Computed values

- a-Al₂O₃/a-InGa₃Zn₂O₈ stack, Ga atom (bonded to 4 O at 1.79 to 1.95 Å; 2.2 Å from the defect's centre; 0.4 Å into the amorphous InGa3Zn2O8 from the interface) at an O vacancy with added 2 H (charge +4; 1.1 Å into the amorphous Al2O3 from the interface) in a stack: DFT-HSE06 (remark: one small model of the interface; includes a wider rearrangement of the stack; atoms move off their sites; the passivant doesn't stay bonded at the defect) intrinsic-atomic-orbital (IAO) charge of Ga (ground state) 1.12 e
- bare RuAl (110) substrate, C atom (bonded to 3 H and C; one of 4 alike) of intact adsorbed SiH3(NiPr2), θ = 1.00 nm⁻²: r2SCAN+rVV10 (remark: at best metastable, as a reacted form is lower) bond length C-H 1.09 Å, bond length C-C 1.53 Å, height above the adsorbate-free surface's top heavy atom 4.0 Å
- Pb⁺ + H⁻ ion-pair channel in gas-phase electron–PbH collisions: PBE0-D3(BJ)//ωB97X-D3(BJ) (remark: not checked against measurements) thermochemical threshold energy at 0 K 8.34 eV
- gaseous InCl2(SH): PBE0-D3(BJ) In-Cl distance (centre to ligand) 2.305 Å, In-S distance (centre to ligand) 2.355 Å, intrinsic atomic orbital charge on the central In 0.93 e, Bader charge on the central In 1.50 e
- gaseous WI⁺, quintet, cation of: tungsten monoiodide: ωB97X-D3(BJ) W-I distance 2.469 Å
- isolated neutral He–Tc atom pair, lowest state identified, spin-unrestricted SCF: scalar-relativistic r2SCAN net number of unpaired spins (1.3 Å apart) 3, net number of unpaired spins (1.4 Å apart) 3, net number of unpaired spins (1.5 Å apart) 3, net number of unpaired spins (1.6 Å apart) 5, net number of unpaired spins (1.8 Å apart) 5, net number of unpaired spins (2 Å apart) 5
- gas-phase reaction TaEt3 → TaEt2 + Et: PBE0-D3(BJ) (remark: a ground state's spin is unsure) Ta-C distance to the leaving ligand in the reactant 2.050 Å, total Wiberg-Mayer bond order to the leaving ligand 1.05, relaxed force constant of the bond that breaks 174 N/m, Bader charge on the leaving ligand in the reactant -0.49 e, electronic dissociation energy to unrelaxed fragments 343 kJ/mol
- Ge(110) surface with Cl termination, reaction P(SiH3)3(g) + Cl* → P(SiH3)2* + SiH3Cl(g) (exchange with a surface group; the two bonds swap partners) at a surface Ge atom, 1.36 nm² supercell: r2SCAN+rVV10 (remark: not checked against measurements; includes the strain of a crowded layer) adsorption energy before reaction (negative if bound) -0.40 eV, reaction energy (from the separated reactants to the separated products) -0.08 eV, reaction energy (from the separated reactants to the adsorbed products, before desorption) 1.79 eV
- fluorine-terminated bixbyite-type Y₂O₃(111) with a F surface density of 3.1 nm⁻², reaction Y(acac)* + F* + Hacac(g) → Y(acac)2* + HF(g) at a top Y atom (originally bonded to 3 O and 3 F), 1.94 nm² supercell: RPBE//r2SCAN+rVV10 (remark: not checked against measurements; a state may be metastable) reaction energy of the ligand's uptake 1.47 eV
- (111) surface of silicon with one F atop every top-layer Si atom, etch step (*Si)3SiF + HF(g) → (*Si)2SiF2 + *SiH (HF breaking the Si-Si back bond), 1.15 nm² supercell: transition-state theory on r2SCAN+rVV10 (remark: this method missed its lab check on barriers) log10 of the rate of crossing the barrier in s⁻¹ (from the gas at 1 Torr, per free site, 25 °C) -19.6, log10 of the rate of crossing the barrier in s⁻¹ (from the gas at 1 Torr, per free site, 250 °C) -9.9, log10 of the rate of crossing the barrier in s⁻¹ (from the gas at 1 Torr, per free site, 600 °C) -4.7, log10 of the rate constant of crossing the barrier in s⁻¹ (from the adsorbed state, 25 °C) -12.5
- Ir monomer on Pt(111), unreacted with the surface: r2SCAN+rVV10 (remark: this method missed its lab check; includes a change of the slab's own moment; the program warned about an electronic state) binding energy against the free atom (positive if bound) 5.04 eV
- L12 ZrRh₃, r2SCAN lattice parameters and atomic positions: r2SCAN + spin-orbit coupling + Boltzmann transport with a constant relaxation time (remark: the same calculation in r2SCAN missed its lab check on Hall coefficients for a constant mean free path) ordinary weak-field Hall coefficient at 295 K (negative if electron-like) 1.85 ×10⁻¹⁰ m³/C
- clean (1̄11) face of HfO₂ in the monoclinic phase, surface Hf atom (bonded to 6 O, and to N of the adsorbate; 1.1 Å below the adsorbate-free surface's top heavy atom) beside intact adsorbed SiMe2(NMe2)2, θ = 0.76 nm⁻²: HSE06 ΔSCF on r2SCAN+rVV10 geometries (remark: its lab check passed, but had no case like this; its calibration, in a metal, may not carry over; at best metastable, as a reacted form is lower; less sure for a transition metal in a compound) core-level Hf 4f7/2 binding energy (from the vacuum level of the adsorbate-free surface, calibrated to one measured line) 21.76 eV
- bilayer-stepped 4H-SiC(0001), otherwise H-saturated, reaction C3H8(g) → CH(CH3)2* + H* (dissociative adsorption; CH(CH3)2 goes to the Si atom and H to the C atom) at an atom of a step's edge and the lower terrace's nearest (bare C and bare Si), 2.62 nm² supercell: r2SCAN+rVV10 length of the new C-Si bond in the product 1.98 Å, length of the new H-C bond in the product 1.09 Å
- gas-phase dissociative ionization e⁻ + AlH3(OMe2) → AlH3⁺ + Me2O + 2 e⁻: PBE0-D3(BJ)//ωB97X-D3(BJ) (remark: not checked against measurements) thermochemical threshold energy at 0 K 11.17 eV
- bare W(110) slab, intact adsorbed HfCl4, θ = 0.88 nm⁻²: r2SCAN on r2SCAN+rVV10 geometries work function with the adsorbate 5.15 eV